- HfO₂(-111) (monoclinic, hydroxylated, 2.3 terminal OH + 2.3 bridging OH + 2.3 H₂O per nm²), surface Hf atom (bonded to 6 O, and to N of the adsorbate; 1.9 Å below the adsorbate-free surface's top heavy atom) beside reacted Sn(NMe2)4 (turned into C8H25N4Sn (with H from the slab, on Hf and O)), adsorbed at an areal density of 0.76/nm²: r2SCAN ΔSCF on r2SCAN+rVV10 geometries (remark: its lab check passed, but had no case like this; its calibration, in a metal, may not carry over; other products may be lower; less sure for a transition metal in a compound) Hf 4f7/2 core-level binding energy (CLBE, from the surface's pre-adsorption vacuum level, aligned to one measured peak) 20.91 eV
- bare amorphous InGaZnO4, Hf atom (in C4H12HfN2; bonded to 2 N, and to 3 O of the surface) of the adsorbed product of the step Hf(NMe2)3* → Hf(NMe2)2* + NMe2* (earlier: Hf(NMe2)4 dissociates at its bond to NMe2), coverage 0.86 per nm²: HSE06 ΔSCF on r2SCAN+rVV10 geometries (remark: its lab check passed, but had no case like this; one small patch, and a learned potential made the glass; its calibration, in a metal, may not carry over; the product may have lower forms; less sure for a transition metal in a compound) Hf 4f7/2 core-level binding energy (CLBE, from the surface's pre-adsorption vacuum level, aligned to one measured peak) 21.23 eV